Relaxed structures from a DFT study of Mn substituting for Sc at the coincidence interface of Al3Sc(111) with Si-terminated 3C-SiC(111)

They can include metastable forms and reference structures, such as a clean host or a free molecule. Learned potentials proposed many of the starting structures, and made any amorphous part.

A periodic cell (Al72C52MnSc23Si52, net moment 2.4 μB), relaxed in r2SCAN with the first 42 atoms held:
200
Lattice="11.5584 0 0 -5.7792 10.0099 0 -5.7792 3.3366 24.418" pbc="T T T"
Si -1.353 5.386 20.948
Si -3.546 7.731 20.938
Si -0.467 8.432 20.938
Si -5.741 10.021 20.948
Si -2.613 10.748 20.938
Si 0.468 11.504 20.948
Si 0.934 3.042 20.951
Si 4.047 3.822 20.981
Si -4.425 4.646 20.951
Si 1.764 6.127 20.981
Si -6.657 6.952 20.981
Si 2.645 9.213 20.951
Si -7.988 12.307 20.989
C -3.136 5.917 21.523
C -0.034 6.62 21.521
C -5.331 8.262 21.521
C -2.209 8.97 21.458
C 0.899 9.693 21.523
C -4.389 11.3 21.523
C -1.26 12.028 21.521
C -0.912 3.6 21.637
C 2.263 4.311 21.634
C -6.189 5.163 21.634
C 3.079 7.427 21.634
C -7.508 10.533 21.637
C -9.764 12.778 21.637
Sc -5.177 3.928 23.545
Al -2.055 3.921 23.535
Sc 0.688 4.052 23.545
Al -0.542 6.639 23.52
Al -5.061 8.692 23.52
Sc -7.916 8.92 23.545
Al -6.658 11.362 23.535
Al -9.471 11.628 23.535
Al -1.023 11.58 23.52
Al 3.391 4.073 23.639
Al -6.547 6.259 23.639
Al -3.393 6.317 23.55
Al 2.309 6.569 23.639
Al 0.681 9.271 23.55
Al -3.914 11.323 23.55
Sc -2.209 8.97 23.655
Al -0.745 1.418 1.537
Al 2.144 1.413 1.476
Al 5.041 1.482 1.467
Al 7.856 1.468 1.536
Sc 0.724 3.884 1.476
Al -2.181 4.005 1.538
Al 3.622 3.966 1.534
Sc 6.508 4.044 1.476
Al -0.761 6.437 1.467
Al 2.101 6.422 1.534
Al -3.62 6.508 1.476
Al 4.987 6.512 1.533
Al -5.128 8.982 1.466
Sc -2.209 8.971 1.506
Al 0.627 8.98 1.477
Sc 3.478 8.972 1.475
Al 0.689 2.279 3.872
Sc 3.583 2.286 3.852
Al 6.463 2.305 3.883
Sc 9.349 2.297 3.86
Al -0.761 4.793 3.883
Al 2.136 4.79 3.887
Al 5.017 4.815 3.887
Al 7.915 4.817 3.871
Al -2.211 7.3 3.881
Sc 0.664 7.296 3.852
Al 3.555 7.297 3.888
Sc 6.461 7.319 3.852
Al -3.656 9.807 3.882
Al -0.761 9.805 3.88
Al 2.105 9.806 3.873
Al 5.005 9.803 3.883
Al -0.773 3.138 6.236
Al 2.129 3.14 6.246
Al 7.9 3.123 6.234
Al 0.668 5.64 6.25
Al 6.448 5.634 6.246
Al 2.128 8.128 6.247
Al 5.023 8.142 6.249
Al 3.577 10.641 6.234
Al 5.013 3.12 6.251
Sc -2.233 5.639 6.288
Sc 3.568 5.634 6.299
Al -3.659 8.145 6.255
Al -0.772 8.13 6.252
Al -2.202 10.637 6.253
Sc 0.686 10.618 6.288
Sc -5.087 10.655 6.288
Al 7.947 1.431 8.626
Al -0.762 1.517 8.624
Al -2.263 3.944 8.625
Sc 6.418 3.919 8.587
Sc 0.656 4.022 8.585
Sc -2.212 8.97 8.616
Sc 3.627 8.96 8.586
Al 5.059 1.424 8.677
Al 2.14 1.511 8.691
Al 3.569 3.952 8.661
Al -0.825 6.446 8.677
Al -3.707 6.458 8.69
Al 2.111 6.474 8.661
Al 5.022 6.476 8.662
Al 0.712 8.932 8.692
Al -5.091 9.03 8.677
Mn -2.21 2.298 10.719
Al 6.647 2.156 10.964
Al 0.61 2.437 11.007
Al -3.745 4.672 11.007
Al -0.985 4.705 10.963
Al 2.14 4.814 10.973
Al 4.989 4.81 10.974
Al -2.35 7.273 10.977
Al 3.569 7.278 10.974
Al -0.673 9.701 10.977
Al 2.277 9.794 11.006
Al -3.613 9.937 10.977
Al -6.521 10.04 10.964
Sc 3.732 2.285 11.08
Sc 0.583 7.164 11.079
Sc -5.174 7.452 11.079
Si -2.21 2.297 13.295
Si 0.89 3.022 13.441
Si 4.014 3.87 13.432
Si -4.387 4.618 13.442
Si -1.278 5.362 13.431
Si 1.82 6.131 13.432
Si 4.875 6.899 13.432
Si -3.46 7.643 13.421
Si -0.436 8.552 13.421
Si 2.647 9.261 13.441
Si -5.8 9.966 13.432
Si -2.734 10.715 13.421
Si 0.449 11.581 13.432
C 4.413 2.039 13.987
C 0.035 6.7 13.986
C -5.298 8.161 13.986
C 7.581 2.821 14.058
C -0.871 3.566 14.058
C 2.234 4.341 14.054
C 5.357 5.122 14.055
C -3.046 5.879 14.08
C 3.118 7.437 14.055
C -2.21 8.97 14.062
C 0.885 9.791 14.08
C -7.559 10.513 14.058
C -4.468 11.24 14.08
Si -3.98 2.806 15.943
Si -0.883 3.576 15.943
Si 0.027 6.683 15.927
Si -5.308 8.177 15.927
Si -7.544 10.519 15.943
Si -1.346 12.05 15.927
Si 2.229 4.354 15.954
Si 5.349 5.112 15.954
Si -3.077 5.879 15.961
Si 3.132 7.435 15.954
Si -2.209 8.97 15.954
Si 0.901 9.764 15.961
Si -4.453 11.266 15.961
C 2.666 2.556 16.549
C 5.782 3.311 16.542
C 0.453 4.879 16.541
C -4.872 6.39 16.549
C -1.752 7.176 16.543
C 1.357 7.955 16.549
C -7.083 8.71 16.541
C -3.992 9.471 16.543
C -0.884 10.263 16.543
C -2.655 4.085 16.567
C 3.57 5.633 16.56
C 2.244 11.027 16.567
C -6.217 11.798 16.567
Si 5.789 3.305 18.448
Si 0.445 4.876 18.448
Si -1.766 7.174 18.442
Si -7.081 8.719 18.448
Si -3.986 9.484 18.442
Si -0.875 10.252 18.441
Si 2.683 2.555 18.452
Si -2.657 4.084 18.457
Si 3.57 5.634 18.462
Si -4.878 6.404 18.452
Si 1.348 7.942 18.452
Si 2.246 11.025 18.456
Si -6.216 11.801 18.457
C -1.339 5.37 19.049
C -3.552 7.685 19.031
C -0.424 8.45 19.031
C -5.762 10.018 19.049
C -2.65 10.776 19.031
C 0.475 11.523 19.049
C 0.892 3.087 19.058
C 4.019 3.84 19.074
C -4.443 4.587 19.058
C 1.793 6.142 19.074
C -6.659 6.919 19.074
C 2.704 9.227 19.058
C -7.988 12.307 19.087

A periodic cell (Al72C52MnSc23Si52, net moment 3.3 μB), relaxed in r2SCAN with the first 42 atoms held:
200
Lattice="11.5584 0 0 -5.7792 10.0099 0 -5.7792 3.3366 24.418" pbc="T T T"
Si -1.353 5.386 20.948
Si -3.546 7.731 20.938
Si -0.467 8.432 20.938
Si -5.741 10.021 20.948
Si -2.613 10.748 20.938
Si 0.468 11.504 20.948
Si 0.934 3.042 20.951
Si 4.047 3.822 20.981
Si -4.425 4.646 20.951
Si 1.764 6.127 20.981
Si -6.657 6.952 20.981
Si 2.645 9.213 20.951
Si -7.988 12.307 20.989
C -3.136 5.917 21.523
C -0.034 6.62 21.521
C -5.331 8.262 21.521
C -2.209 8.97 21.458
C 0.899 9.693 21.523
C -4.389 11.3 21.523
C -1.26 12.028 21.521
C -0.912 3.6 21.637
C 2.263 4.311 21.634
C -6.189 5.163 21.634
C 3.079 7.427 21.634
C -7.508 10.533 21.637
C -9.764 12.778 21.637
Sc -5.177 3.928 23.545
Al -2.055 3.921 23.535
Sc 0.688 4.052 23.545
Al -0.542 6.639 23.52
Al -5.061 8.692 23.52
Sc -7.916 8.92 23.545
Al -6.658 11.362 23.535
Al -9.471 11.628 23.535
Al -1.023 11.58 23.52
Al 3.391 4.073 23.639
Al -6.547 6.259 23.639
Al -3.393 6.317 23.55
Al 2.309 6.569 23.639
Al 0.681 9.271 23.55
Al -3.914 11.323 23.55
Sc -2.209 8.97 23.655
Al -0.747 1.404 1.524
Al 2.141 1.399 1.462
Al 5.036 1.469 1.457
Al 7.852 1.453 1.525
Sc 0.723 3.87 1.469
Al -2.183 3.99 1.526
Al 3.619 3.95 1.521
Sc 6.505 4.03 1.467
Al -0.763 6.423 1.457
Al 2.095 6.408 1.524
Al -3.624 6.495 1.464
Al 4.984 6.498 1.524
Al -5.133 8.966 1.452
Sc -2.213 8.956 1.495
Al 0.623 8.965 1.464
Sc 3.472 8.957 1.464
Sc 3.573 2.258 3.832
Sc 9.343 2.267 3.826
Al 7.907 4.786 3.85
Sc 0.657 7.267 3.834
Sc 6.456 7.291 3.833
Al 0.682 2.255 3.853
Al 6.455 2.278 3.862
Al -0.761 4.761 3.865
Al 2.126 4.76 3.869
Al 5.009 4.786 3.867
Al -2.215 7.267 3.855
Al 3.548 7.27 3.867
Al -3.666 9.78 3.856
Al -0.768 9.778 3.856
Al 2.1 9.776 3.852
Al 4.997 9.773 3.859
Al -0.772 3.099 6.201
Al 2.113 3.102 6.228
Al 4.995 3.081 6.228
Al 7.884 3.085 6.191
Sc -2.237 5.608 6.243
Al 0.661 5.596 6.24
Al 6.435 5.589 6.219
Al -3.672 8.096 6.225
Al -0.779 8.085 6.223
Al 2.118 8.084 6.223
Al 5.013 8.091 6.224
Sc -5.088 10.601 6.248
Al -2.217 10.6 6.223
Al 3.571 10.588 6.195
Sc 3.552 5.593 6.262
Sc 0.662 10.573 6.252
Al 7.901 1.368 8.537
Al -2.266 3.923 8.534
Al -0.727 1.413 8.558
Al 5.003 1.381 8.631
Sc 6.418 3.847 8.568
Al 3.549 3.916 8.637
Sc 0.63 3.96 8.601
Al -3.723 6.415 8.63
Al -0.83 6.424 8.644
Al 2.114 6.425 8.647
Al 4.997 6.402 8.599
Al -5.08 8.912 8.639
Sc -2.216 8.928 8.555
Sc 3.604 8.924 8.564
Al 2.129 1.44 8.66
Al 0.679 8.871 8.661
Sc -2.218 2.216 10.741
Mn -5.221 7.198 10.743
Al 6.512 2.095 10.931
Al -0.999 4.77 10.941
Al 0.668 2.382 11.011
Al -3.821 4.716 10.99
Al 2.157 4.807 10.985
Al 4.976 4.769 10.961
Al 3.67 7.222 10.96
Al -2.482 7.268 10.962
Al -0.757 9.639 10.973
Al 2.249 9.64 10.997
Al -6.414 9.766 10.97
Al -3.654 9.793 10.977
Sc 3.659 2.239 11.053
Sc 0.576 7.146 11.077
Si -2.199 2.315 13.423
Si 4.021 3.883 13.426
Si -4.381 4.615 13.445
Si -1.269 5.369 13.431
Si 1.84 6.147 13.43
Si 4.932 6.943 13.4
Si -3.504 7.675 13.414
Si -0.44 8.562 13.429
Si -2.73 10.726 13.435
Si 0.467 11.6 13.437
Si 0.891 3.035 13.454
Si 2.66 9.279 13.452
Si -5.809 9.993 13.464
C 4.42 2.055 13.988
C 5.368 5.147 14.037
C 0.044 6.716 13.979
C 3.145 7.451 14.045
C -5.295 8.199 14.036
C 7.569 2.841 14.104
C -0.849 3.597 14.106
C 2.243 4.357 14.057
C -3.051 5.898 14.057
C -2.215 8.98 14.068
C 0.888 9.806 14.075
C -7.555 10.515 14.115
C -4.465 11.259 14.091
Si 5.352 5.132 15.946
Si 0.034 6.696 15.926
Si -5.308 8.2 15.947
Si -1.345 12.064 15.932
Si -3.987 2.823 15.97
Si -0.87 3.597 15.971
Si 2.237 4.369 15.959
Si -3.078 5.895 15.951
Si 3.146 7.446 15.951
Si -2.21 8.981 15.958
Si 0.904 9.778 15.961
Si -7.542 10.523 15.979
Si -4.45 11.281 15.973
C -1.749 7.186 16.54
C 1.364 7.966 16.545
C -0.882 10.274 16.545
C 2.67 2.57 16.556
C 5.776 3.329 16.552
C -2.652 4.103 16.575
C 0.465 4.898 16.556
C 3.576 5.646 16.562
C -4.868 6.402 16.553
C -7.082 8.717 16.568
C -3.987 9.488 16.558
C 2.241 11.039 16.582
C -6.213 11.812 16.584
Si -1.764 7.18 18.44
Si -3.982 9.493 18.448
Si -0.873 10.259 18.442
Si 2.685 2.564 18.457
Si 5.785 3.316 18.453
Si -2.655 4.095 18.461
Si 0.452 4.888 18.455
Si 3.574 5.642 18.464
Si -4.876 6.409 18.453
Si 1.352 7.949 18.451
Si -7.081 8.722 18.46
Si 2.244 11.032 18.465
Si -6.213 11.808 18.466
C -3.55 7.69 19.034
C -0.422 8.455 19.031
C -2.647 10.784 19.037
C 0.895 3.095 19.064
C 4.019 3.848 19.079
C -4.443 4.593 19.062
C -1.336 5.377 19.052
C 1.797 6.15 19.078
C -6.657 6.923 19.08
C 2.704 9.232 19.065
C -5.76 10.023 19.056
C 0.473 11.531 19.053
C -7.988 12.314 19.091

A periodic cell (Al72C52MnSc23Si52, net moment 3.4 μB), relaxed in r2SCAN with the first 42 atoms held:
200
Lattice="11.5584 0 0 -5.7792 10.0099 0 -5.7792 3.3366 24.418" pbc="T T T"
Si -1.353 5.386 20.948
Si -3.546 7.731 20.938
Si -0.467 8.432 20.938
Si -5.741 10.021 20.948
Si -2.613 10.748 20.938
Si 0.468 11.504 20.948
Si 0.934 3.042 20.951
Si 4.047 3.822 20.981
Si -4.425 4.646 20.951
Si 1.764 6.127 20.981
Si -6.657 6.952 20.981
Si 2.645 9.213 20.951
Si -7.988 12.307 20.989
C -3.136 5.917 21.523
C -0.034 6.62 21.521
C -5.331 8.262 21.521
C -2.209 8.97 21.458
C 0.899 9.693 21.523
C -4.389 11.3 21.523
C -1.26 12.028 21.521
C -0.912 3.6 21.637
C 2.263 4.311 21.634
C -6.189 5.163 21.634
C 3.079 7.427 21.634
C -7.508 10.533 21.637
C -9.764 12.778 21.637
Sc -5.177 3.928 23.545
Al -2.055 3.921 23.535
Sc 0.688 4.052 23.545
Al -0.542 6.639 23.52
Al -5.061 8.692 23.52
Sc -7.916 8.92 23.545
Al -6.658 11.362 23.535
Al -9.471 11.628 23.535
Al -1.023 11.58 23.52
Al 3.391 4.073 23.639
Al -6.547 6.259 23.639
Al -3.393 6.317 23.55
Al 2.309 6.569 23.639
Al 0.681 9.271 23.55
Al -3.914 11.323 23.55
Sc -2.209 8.97 23.655
Al -0.745 1.418 1.527
Al 2.147 1.414 1.465
Al 5.039 1.483 1.458
Al 7.855 1.467 1.527
Sc 0.726 3.883 1.472
Al -2.181 4.005 1.528
Al 3.622 3.967 1.529
Sc 6.507 4.046 1.472
Al -0.76 6.437 1.458
Al 2.1 6.421 1.529
Al -3.623 6.511 1.466
Al 4.986 6.512 1.529
Al -5.129 8.98 1.458
Sc -2.209 8.97 1.512
Al 0.625 8.977 1.466
Sc 3.476 8.97 1.471
Sc 3.581 2.28 3.838
Sc 9.348 2.296 3.833
Sc 0.659 7.298 3.838
Sc 6.466 7.321 3.838
Al 0.692 2.282 3.857
Al 6.458 2.308 3.867
Al -0.756 4.794 3.867
Al 2.137 4.791 3.877
Al 5.012 4.814 3.878
Al 7.909 4.817 3.855
Al -2.212 7.303 3.877
Al 3.555 7.294 3.878
Al -3.653 9.805 3.878
Al -0.765 9.803 3.875
Al 2.105 9.8 3.857
Al 5.004 9.797 3.867
Al -0.764 3.146 6.201
Al 2.133 3.133 6.235
Al 4.999 3.11 6.242
Al 7.886 3.127 6.2
Sc -2.23 5.635 6.239
Al 6.448 5.641 6.237
Al 0.666 5.654 6.239
Al 2.12 8.125 6.237
Al 5.035 8.134 6.239
Sc 0.685 10.623 6.239
Al 3.578 10.625 6.2
Sc -5.093 10.652 6.239
Sc 3.566 5.633 6.293
Al -0.797 8.146 6.28
Al -3.633 8.156 6.285
Al -2.207 10.606 6.282
Al 7.894 1.403 8.531
Al -0.716 1.484 8.53
Al -2.261 3.999 8.53
Al 4.982 1.365 8.637
Al 2.173 1.465 8.647
Al 3.555 3.94 8.637
Sc 6.424 3.897 8.58
Sc 0.632 4.024 8.578
Al -3.688 6.509 8.646
Al -0.84 6.539 8.638
Al 2.106 6.487 8.637
Al 5.035 6.469 8.637
Al 0.654 8.924 8.648
Al -5.005 8.993 8.637
Mn -2.213 8.97 8.581
Sc 3.639 8.976 8.58
Sc -2.214 2.296 10.699
Al 6.52 2.124 10.93
Al -0.951 4.824 10.929
Al -2.331 7.329 10.916
Al -0.736 9.689 10.917
Al -6.434 9.946 10.931
Al -3.576 9.89 10.917
Al 0.674 2.437 10.986
Al -3.783 4.725 10.986
Al 2.131 4.831 10.966
Al 4.974 4.793 10.968
Al 3.586 7.272 10.969
Al 2.245 9.733 10.986
Sc 3.674 2.31 11.068
Sc 0.63 7.198 11.066
Sc -5.171 7.389 11.066
Si -2.209 2.297 13.393
Si 0.889 3.027 13.441
Si 4.014 3.872 13.434
Si -4.39 4.614 13.442
Si -1.272 5.351 13.43
Si 1.824 6.132 13.433
Si 4.874 6.897 13.434
Si -3.464 7.644 13.423
Si -0.434 8.548 13.424
Si 2.654 9.26 13.441
Si -5.812 9.968 13.431
Si -2.731 10.718 13.424
Si 0.457 11.591 13.431
C 4.413 2.038 13.985
C 0.035 6.701 13.984
C -5.296 8.161 13.985
C 7.563 2.829 14.095
C -0.854 3.578 14.095
C 2.235 4.345 14.06
C 5.355 5.121 14.062
C -3.043 5.878 14.07
C 3.121 7.436 14.061
C -2.21 8.97 14.052
C 0.885 9.794 14.07
C -7.556 10.494 14.095
C -4.47 11.238 14.07
Si 0.029 6.685 15.929
Si -5.307 8.175 15.929
Si -1.349 12.051 15.929
Si -3.99 2.81 15.963
Si -0.874 3.583 15.963
Si 2.23 4.357 15.958
Si 5.346 5.111 15.959
Si -3.075 5.878 15.958
Si 3.135 7.433 15.959
Si -2.209 8.97 15.951
Si 0.902 9.766 15.958
Si -7.542 10.508 15.963
Si -4.454 11.267 15.958
C 2.664 2.556 16.549
C -4.87 6.388 16.55
C -1.752 7.177 16.54
C 1.358 7.957 16.55
C -3.991 9.471 16.54
C -0.884 10.262 16.54
C 5.773 3.312 16.555
C -2.655 4.087 16.574
C 0.459 4.886 16.555
C 3.57 5.633 16.567
C -7.08 8.702 16.555
C 2.242 11.025 16.574
C -6.214 11.798 16.574
Si -1.766 7.175 18.441
Si -3.985 9.484 18.441
Si -0.875 10.252 18.441
Si 2.682 2.555 18.453
Si 5.784 3.306 18.455
Si -2.657 4.086 18.46
Si 0.448 4.88 18.454
Si 3.571 5.634 18.467
Si -4.877 6.403 18.453
Si 1.349 7.943 18.453
Si -7.079 8.714 18.455
Si 2.245 11.024 18.46
Si -6.214 11.8 18.46
C -3.551 7.685 19.031
C -0.424 8.45 19.031
C -2.65 10.776 19.031
C 0.893 3.088 19.061
C 4.017 3.84 19.078
C -4.444 4.587 19.061
C -1.339 5.371 19.051
C 1.794 6.144 19.078
C -6.657 6.917 19.078
C 2.705 9.226 19.061
C -5.76 10.016 19.051
C 0.473 11.523 19.051
C -7.988 12.307 19.089

A periodic cell (Al72C52MnSc23Si52, net moment 3.4 μB), relaxed in r2SCAN with the first 42 atoms held:
200
Lattice="11.5584 0 0 -5.7792 10.0099 0 -5.7792 3.3366 24.418" pbc="T T T"
Si -1.353 5.386 20.948
Si -3.546 7.731 20.938
Si -0.467 8.432 20.938
Si -5.741 10.021 20.948
Si -2.613 10.748 20.938
Si 0.468 11.504 20.948
Si 0.934 3.042 20.951
Si 4.047 3.822 20.981
Si -4.425 4.646 20.951
Si 1.764 6.127 20.981
Si -6.657 6.952 20.981
Si 2.645 9.213 20.951
Si -7.988 12.307 20.989
C -3.136 5.917 21.523
C -0.034 6.62 21.521
C -5.331 8.262 21.521
C -2.209 8.97 21.458
C 0.899 9.693 21.523
C -4.389 11.3 21.523
C -1.26 12.028 21.521
C -0.912 3.6 21.637
C 2.263 4.311 21.634
C -6.189 5.163 21.634
C 3.079 7.427 21.634
C -7.508 10.533 21.637
C -9.764 12.778 21.637
Sc -5.177 3.928 23.545
Al -2.055 3.921 23.535
Sc 0.688 4.052 23.545
Al -0.542 6.639 23.52
Al -5.061 8.692 23.52
Sc -7.916 8.92 23.545
Al -6.658 11.362 23.535
Al -9.471 11.628 23.535
Al -1.023 11.58 23.52
Al 3.391 4.073 23.639
Al -6.547 6.259 23.639
Al -3.393 6.317 23.55
Al 2.309 6.569 23.639
Al 0.681 9.271 23.55
Al -3.914 11.323 23.55
Sc -2.209 8.97 23.655
Al -0.731 1.425 1.528
Al 2.156 1.422 1.468
Al 5.049 1.492 1.458
Al 7.868 1.477 1.526
Sc 0.737 3.891 1.474
Al -2.17 4.014 1.526
Al 3.633 3.973 1.529
Sc 6.517 4.052 1.482
Al -0.748 6.444 1.455
Al 2.113 6.431 1.528
Al -3.612 6.518 1.465
Al 5.001 6.521 1.525
Al -5.117 8.991 1.461
Sc -2.198 8.979 1.501
Al 0.64 8.988 1.465
Sc 3.49 8.981 1.473
Sc 3.609 2.305 3.843
Sc 9.367 2.316 3.825
Sc 0.687 7.313 3.836
Sc 6.485 7.33 3.839
Al 0.712 2.295 3.858
Al 6.485 2.329 3.882
Al -0.736 4.805 3.865
Al 2.161 4.803 3.876
Al 5.041 4.829 3.89
Al 7.932 4.83 3.865
Al -2.191 7.314 3.86
Al 3.582 7.315 3.876
Al -3.638 9.826 3.865
Al -0.739 9.826 3.86
Al 2.133 9.823 3.858
Al 5.028 9.818 3.87
Al -0.74 3.167 6.202
Al 2.179 3.165 6.242
Al 7.906 3.165 6.226
Sc -2.183 5.685 6.237
Al 0.707 5.66 6.236
Al -3.632 8.161 6.238
Al -0.739 8.156 6.229
Al 2.166 8.151 6.231
Al 5.058 8.151 6.242
Sc 0.705 10.623 6.238
Al -2.164 10.68 6.241
Al 3.602 10.662 6.2
Al 5.075 3.167 6.292
Al 6.479 5.634 6.276
Sc 3.588 5.667 6.268
Sc -5.041 10.672 6.264
Al -0.708 1.522 8.528
Al 7.915 1.498 8.525
Al -2.258 4.015 8.519
Mn 6.536 3.963 8.531
Al 5.098 1.532 8.638
Sc 0.685 4.041 8.585
Al 3.682 3.98 8.643
Al 5.091 6.439 8.648
Al -3.682 6.473 8.642
Al -0.771 6.502 8.618
Al 2.176 6.488 8.632
Al -5.04 9.014 8.631
Sc -2.169 9.009 8.575
Al 0.738 8.972 8.64
Sc 3.658 9 8.582
Al 2.209 1.542 8.652
Sc -2.175 2.331 10.728
Al 6.557 2.228 10.902
Al -3.762 4.749 10.926
Al -0.914 4.849 10.93
Al 5.067 4.784 10.913
Al -6.43 9.977 10.928
Al 0.715 2.481 10.995
Al 2.22 4.858 10.979
Sc 0.68 7.248 10.986
Al -2.286 7.32 10.956
Al 3.648 7.274 10.965
Al -0.647 9.748 10.957
Al 2.273 9.782 10.991
Al -3.56 9.931 10.958
Sc 3.716 2.294 11.095
Sc -5.115 7.454 11.082
Si -2.213 2.277 13.406
Si 3.979 3.874 13.433
Si -4.414 4.596 13.429
Si -1.284 5.331 13.44
Si 1.791 6.127 13.433
Si 4.855 6.896 13.428
Si -3.468 7.635 13.42
Si -0.442 8.515 13.412
Si 2.64 9.248 13.444
Si -5.822 9.961 13.435
Si -2.748 10.707 13.421
Si 0.435 11.568 13.426
Si 0.873 3.018 13.454
C 4.396 2.036 13.973
C 5.336 5.114 14.043
C 0.013 6.679 14.015
C -5.31 8.151 13.982
C 7.543 2.815 14.079
C -0.868 3.562 14.108
C 2.211 4.341 14.071
C -3.064 5.858 14.059
C 3.102 7.426 14.062
C -2.217 8.959 14.056
C 0.872 9.776 14.07
C -7.568 10.479 14.102
C -4.484 11.23 14.077
Si 0.014 6.671 15.94
Si -5.318 8.168 15.927
Si -2.218 8.962 15.949
Si -1.359 12.047 15.924
Si -4.003 2.801 15.956
Si -0.884 3.572 15.972
Si 2.216 4.351 15.964
Si 5.334 5.105 15.951
Si -3.09 5.865 15.954
Si 3.121 7.425 15.959
Si 0.891 9.756 15.957
Si -7.552 10.498 15.967
Si -4.465 11.258 15.962
C 2.655 2.549 16.55
C 5.763 3.308 16.549
C -4.882 6.38 16.545
C -1.768 7.167 16.542
C -4 9.463 16.541
C -0.894 10.258 16.538
C -2.667 4.077 16.573
C 0.448 4.876 16.567
C 3.561 5.627 16.566
C 1.347 7.949 16.553
C -7.09 8.693 16.556
C 2.231 11.019 16.572
C -6.225 11.788 16.58
Si -1.775 7.169 18.441
Si -3.991 9.479 18.441
Si -0.881 10.248 18.439
Si 2.676 2.55 18.453
Si 5.778 3.303 18.452
Si -2.664 4.081 18.46
Si 0.442 4.875 18.46
Si 3.565 5.629 18.466
Si -4.884 6.398 18.451
Si 1.342 7.939 18.454
Si -7.085 8.709 18.455
Si 2.239 11.021 18.459
Si -6.22 11.795 18.463
C -3.558 7.681 19.032
C -0.431 8.446 19.031
C -2.655 10.772 19.032
C 0.888 3.083 19.063
C 4.012 3.836 19.078
C -4.45 4.584 19.061
C -1.345 5.367 19.053
C 1.79 6.14 19.079
C -6.663 6.913 19.078
C 2.7 9.223 19.061
C -5.765 10.012 19.053
C 0.468 11.52 19.05
C -7.993 12.303 19.09
